DFT results

the gas-phase dissociation Ru(acac)(cod) → Ru(cod) + acac, acac: acetylacetonato, cod: 1,5-cyclooctadiene; r²SCAN-D4//ωB97X-D3(BJ) (remark: not checked against measurements); dissociation energy at 0 K: 4.32 eV
amorphous Zr2Al2O7, reaction Al-O + H2O → Al-OH + H-O of one molecule with one Al-O bond, at one 1.81 Å bond picked as typical, with the attacked Al bonded to 5 O, and the leaving O to 1 Al and 2 Zr at angles of 112° and 133° to the bond; rev-vdW-DF2 on r²SCAN+rVV10 geometries (remark: not checked against measurements; a learned potential made the glass; other bonds change too; the search is unsure in glasses with a metal); energy of the molecular precursor state relative to the gas-phase molecule plus the empty glass: 0.85 eV
dissociation of an isolated GeF3I molecule into GeF3 and I⁻ upon capture of a free electron; ωB97M-V//ωB97X-D3(BJ) (remark: not checked against measurements); reaction threshold energy from thermochemistry at 0 K: -0.30 eV
AlH(CH3)2 on Al-terminated RuAl(100) with 16.7 O atoms per nm² preadsorbed, 1.07 nm² cell; RPBE//rev-vdW-DF2 (remark: the same calculation in rev-vdW-DF2 missed its lab check on clean surfaces; the surface itself rearranges; an adsorbed state may be short-lived; it may split as it lands; the layer has a lower arrangement that the search missed); binding energy to the surface (negative if bound): -1.19 eV; adsorption energy relative to that on the clean surface (positive = destabilized): 0.09 eV
dried non-crystalline SiO2 featuring exposed, strained Si sites and free OH groups at an areal density of 1.4 nm⁻², reaction RuO4 → RuO4* (with its Ru=O added across a bond of the surface's Si, which opens), 1.45 nm² cell, gas at 10 Pa; transition-state theory on HSE06-D3(BJ)//r²SCAN+rVV10 (remark: r2SCAN+rVV10 missed its lab check on sticking probabilities; its electronic state is in doubt; no saddle was found; one patch of a glass that a learned potential made; the product can fall back, so it assumes a further step that takes 1 s; the slab has a lower form); log10(r_net / s⁻¹) per site at 150 °C, competing reactions neglected: -3.1; log10(r_net / s⁻¹) per site at 250 °C, competing reactions neglected: -5.0; log10(r_net / s⁻¹) per site at 350 °C, competing reactions neglected: -6.3; log10(r_net / s⁻¹) per site at 450 °C, competing reactions neglected: -7.2
the gas-phase dissociative electron attachment e⁻ + AlCl2(NHMe) → AlCl(NHMe) + Cl⁻; B2GP-PLYP-D3(BJ)//ωB97X-D3(BJ) (remark: not checked against measurements); reaction threshold energy from thermochemistry at 0 K: 1.53 eV
monoclinic ZrO2 (space group P21/c), complex formed by a vacancy on the O sublattice and N substituting for O, charge 0, spin 1/2, on the O site with 4 Zr at a mean 2.21 Å and the O site with 3 Zr at a mean 2.09 Å, about C1 symmetry, nucleus: Zr with 7 O at 2.06 to 2.28 Å, 3.39 Å from the atom with the most spin; HSE06 hybrid DFT (remark: not checked against measurements); ⁹¹Zr nuclear quadrupole coupling constant (NQCC): -26.4 MHz; nuclear quadrupole coupling asymmetry η: 0.28
gas-phase reaction W(NtBu)2(NMe2)2 + H2O → W(NtBu)2(NMe2)(OH) + HNMe2; PBE0-D3(BJ) (remark: not checked against measurements; the barrier from the reactants' complex may be much higher); ΔH^‡ at 298 K for one step, referenced to isolated reactants: 19.8 kJ/mol; entropy of the transition state relative to the separated reactants at 298 K and 1 bar, single step: -173 J/(mol K)
Si(OCH3)4 + SiH2Cl2 → SiCl(OCH3)3 + SiH2ClOCH3 (gas-phase ligand exchange); PBE0-D3(BJ)//ωB97X-D3(BJ) (remark: not checked against measurements); heat of reaction ΔH at 298 K: -4.9 kJ/mol
the reaction AlH(N(CH3)3)* → AlH* + N(CH3)3* on Al/Ir-terminated IrAl(110); r²SCAN+rVV10//rev-vdW-DF2 (remark: this method puts whole depositions too far uphill; a bond is so stretched that an adsorbate may be little more than its pieces); reaction energy with each species adsorbed separately: 0.47 eV
diamond-cubic Ge, vacancy, net spin 1 μB at charge -3 and 0 μB at charge -4; HSE06 hybrid DFT; transition level (3−/4−) above Ev: 0.73 eV; transition level (3−/4−) below Ec: 0.06 eV
self-trapped holes (a peroxide at charge +2) in amorphous In-Ga-Zn oxide (In:Ga:Zn = 2:3:1), on atoms within a few Å of an O site at the top of the valence band, originally bonded to Zn at 1.90 Å, Zn at 1.92 Å, In at 2.07 Å; r2SCAN meta-GGA (remark: a learned potential made the glass; not checked against measurements, and a related check on crystals missed; a single hole may be bound too weakly; one site in one model; the holes would rather be in the valence band); effective U of the defect: -0.17 eV
Nb3Be2 (space group P4/mbm), r2SCAN structure; r2SCAN meta-GGA; average Fermi velocity: 3.83 ×10⁵ m/s
Si-I, complex formed by the N interstitial and a Ge substitutional, charge +1, Cs symmetry, local vibrational mode: the highest of 2, mainly a stretch of Si-N; RPBE at r²SCAN's lattice; vibrational wavenumber in the harmonic approximation using a cell with 64 sites and a single k point: 850 cm^-1
Ru(0001) (clean surface), reaction [C6H17N2Si]* + Ru(EtCp)(NC4H4) → EtCp* + [C6H17N2Si]Ru(NC4H4)* (Ru(EtCp)(NC4H4) = (ethylcyclopentadienyl)(pyrrolyl)ruthenium) at a full inhibitor layer of bis(dimethylamino)dimethylsilane (bound by SiMe2(NMe2)2 → SiC6H17N2* + ½ H2; 1.9 per nm²), 1.57 nm² cell, gas at 10 Pa; transition-state theory on rev-vdW-DF2//r²SCAN+rVV10 (remark: not checked against measurements; from a constrained structure, not a true saddle; with estimated vibrations); log10 of the rate constant from the adsorbed state in s⁻¹ at 250 °C: -27.1
surface-hydroxylated m-HfO2(-111) (2.3 OH_t and 2.3 OH_br per nm²), O atom (bonded to C and Al, and to Hf of the surface) of intact adsorbed AlMe2(OiPr), coverage 0.76 per nm²; r²SCAN on r²SCAN+rVV10 geometries; ground-state partial charge on O from Bader analysis: -1.33 e; Bader charge on core-ionised O, counting the hole's positive charge: -0.79 e; change in adsorbate Bader electron population from the ground state to the core-hole state (overestimates electron transfer): 0.20
NH2/NH-terminated amorphous Si3N4 (4.3 NH2/nm², 4.3 NH/nm²), reaction [CH3O3S]* + MoO2Cl2 → Cl* + [CH3O3S]MoO2Cl at a full inhibitor layer of methanesulfonic acid (bound by MeSO3H + NH2* → CH3SO3* + NH3; 3.4 per nm²), less one molecule per cell,, 1.16 nm² cell, gas at 10 Pa; transition-state theory on ωB97M-V//r²SCAN+rVV10 (remark: not checked against measurements; its edge-sharing tetrahedra may be unusually reactive; one patch of a glass that a learned potential made; the slab has a lower form; with estimated vibrations); log10(r_net / s⁻¹) per site at 250 °C, competing reactions neglected: -13.3; log10(r_net / s⁻¹) per site at 400 °C, competing reactions neglected: -10.6; log10(r_net / s⁻¹) per site at 550 °C, competing reactions neglected: -8.8
amorphous ternary oxide containing gallium and zinc in a mole ratio of 1 to 1, Ga atom (bonded to 4 O; 3.96 Å from the defect) at an O vacancy (charge +2; the missing O was bonded to 2 Ga and 2 Zn; nearest metals Ga at 1.8 Å, Ga at 2.4 Å, Zn at 2.5 Å, Zn at 2.8 Å and Zn at 2.8 Å); r2SCAN meta-GGA (remark: such values missed their lab check; a learned potential made the glass; includes a lasting rearrangement of the glass); quadrupole interaction constant C_Q of the ⁷¹Ga nucleus: -14.9 MHz; asymmetry parameter of the nuclear quadrupole interaction: 0.75
wz-AlN:Zn,Si with 16.7% Zn and 16.7% Si as percentages of all cation sites, (0001) film at +2% biaxial strain, one quasi-random Al32Zn8Si8N48 cell; DFT (PBEsol) (remark: not checked against measurements); stiffened longitudinal acoustic velocity along c: 9.61 km s⁻¹
Ni_Mo defect 4.1 Å beneath the Si-terminated (110) surface of Mo3Si; r²SCAN+rVV10 on rescaled rev-vdW-DF2 geometries (remark: the same calculation in rev-vdW-DF2 missed its lab check on pure metals); formation energy of substitutional Ni with respect to elemental solid Mo and ferromagnetic bulk Ni: 1.29 eV
rutile TiO2/GeO2 (001) superlattice, 2 and 1 cation planes in turn, stress-free, space group P21/c, the ideal rutile cell's axes a ≤ b, single domain at 0 K and fixed strain; DFT-LDA (remark: the same calculation in r2SCAN+rVV10 missed its lab check; its symmetry isn't settled; undoped rutile TiO2 comes out much too soft); out-of-plane dielectric constant between fields of ±1 MV/cm: 54.7; P(1 MV/cm) − P(0) normal to the layers: 4.76 μC cm⁻²; capacitive energy density with an electric field of 1 MV/cm across the layers: 2.36 J/cm³
a-SiO2/β-Ga2O3(010), O atom (bonded to 1 Si at 1.65 Å and 2 Ga at 1.93 to 1.99 Å; 0.8 Å into the β-Ga2O3 from the interface) in a stack; PBEsol ΔSCF on HSE06 geometries (remark: atoms' shifts narrowly missed their lab check; one small model of the interface); O 1s CLS vs. the average BE in the β-Ga2O3 interior: 1.30 eV; initial-state part of the O 1s shift (relative to the mean line inside the β-Ga2O3): 0.78 eV; final-state (screening) part of the O 1s shift (relative to the mean line inside the β-Ga2O3): 0.52 eV
clean (001) face of TiSi2 in the C54 structure, surface Ti atom (bonded to 5 Si, and to Cl of the adsorbate; 0.1 Å above the adsorbate-free surface's top heavy atom) beside adsorbed atomic Cl, coverage 0.64 per nm²; RPBE ΔSCF on r²SCAN+rVV10 geometries (remark: its lab check passed, but had no case like this; the thin slab distorts; the surface is metastable, as it has a lower form; includes a rearrangement of the slab; a bond of the surface opens); Ti 2p3/2 CLS relative to the substrate component: 0.72 eV
wurtzite ZnO (space group P63mc), complex formed by N substituting for O and Cu substituting for Zn, charge 0, spin 1, about C1 symmetry, nucleus: O with 4 Zn at 1.96 to 1.99 Å, 3.72 Å from the atom with the most spin; r²SCAN on HSE06 geometries (remark: in a test radical the isotropic part was over 25% off the all-electron value); Fermi contact hyperfine coupling a_iso of ¹⁷O: -2.34 MHz; axial component of the ¹⁷O hyperfine tensor, (A∥ − A_iso)/2: -2.22 MHz
amorphous InGaZnO_x (In/Ga/Zn molar ratio 4/2/3), O atom (bonded to 3 In and 1 Zn; 2.70 Å from the defect) at interstitial H (charge +1; as a hydroxyl; nearest metals Zn at 2.4 Å, In at 2.5 Å, Zn at 2.5 Å, In at 2.6 Å and In at 2.6 Å); HSE06 on r²SCAN geometries (remark: such values missed their lab check; a learned potential made the glass); C_Q (e²qQ/h) of ¹⁷O: 2.41 MHz
Ti5CuSb3 (space group P63/mcm), r2SCAN structure; LAK; resistivity–mean free path product for transport along a, constant-λ approximation: 32.4 ×10⁻¹⁶ Ω m²; ρλ along the c axis at constant λ: 14.6 ×10⁻¹⁶ Ω m²; ρ·λ (constant-MFP model, with ρ taken as 3/Tr σ): 23.0 ×10⁻¹⁶ Ω m²
dissociation of adsorbed SiFI3 into adsorbed SiI3 and adsorbed F on the Ru/Si-terminated (110) surface of CsCl-type RuSi; RPBE//rev-vdW-DF2 (remark: only an estimate, as no saddle converged; further bonds break past the saddle); transition-state energy relative to the gas-phase reactant: 1.19 eV
gaseous POBr3⁺, doublet, cation of: tribromooxophosphorus; ωB97X-D3(BJ); Hirshfeld charge on P: 0.38 e; Hirshfeld charge on O: -0.09 e; lowest net atomic charge on Br from Hirshfeld population analysis: 0.21 e; highest Hirshfeld charge on any Br atom: 0.29 e; P Hirshfeld spin population: 0.02; O Hirshfeld spin population: 0.67
amorphous In-Ga-Zn oxide (In:Ga:Zn = 1:3:6), O atom (bonded to 1 In, 1 Ga and 2 Zn at 1.89 to 2.48 Å), defect-free, quenched sample 4; LAK on r²SCAN geometries (remark: such values missed their lab check; a learned potential made the glass; the sign means little, as η is near 1); C_Q (e²qQ/h) of ¹⁷O: -4.03 MHz
vacant O site near the interface of orthorhombic-phase Hf0.5Zr0.5O2(100) on amorphous SiO2, 0.4 Å into the orthorhombic Hf0.5Zr0.5O2 from interface 2, at a site bonded to 1 Hf + 1 Zr; HSE06 hybrid DFT (remark: one site in one model); total spin magnetic moment (q = +2): 0.00 μ_B; minimum cross-vacancy Hf-Zr distance, q = +2: 3.80 Å
amorphous form of InGaZnO4, Zn atom (bonded to 4 O and 1 H; to 4 O without the defect; 2.12 Å from the defect) at interstitial H (charge -1; as H on metal; nearest metals In at 1.9 Å, Zn at 2.1 Å, Ga at 2.1 Å, Zn at 2.3 Å and In at 3.1 Å); r2SCAN meta-GGA (remark: not checked against measurements; a learned potential made the glass; usually not the lowest form at this charge; without the cell's charged background, about 0.2 eV higher per unit of positive charge; with the core hole its sign may differ); ΔEB(Zn 1s, initial state) with respect to the pristine-film Zn average: -0.32 eV; Zn 1s binding energy shift without final-state effects, relative to the same atom in the absence of the defect: -0.06 eV
gaseous GeHBr3, name: tribromogermane; ωB97X-D3(BJ); Hirshfeld charge on Ge: 0.33 e; Hirshfeld charge on H: -0.02 e; Hirshfeld charge on each Br atom: -0.10 e